Calculated properties

Cu₃Si (tricopper silicide) [Pm3̄m, cubic] by WC -> DOS within ~0.2 eV of EF 0.292 states/eV per atom, mean Fermi velocity ⟨vF⟩ 9.645 10⁵ m/s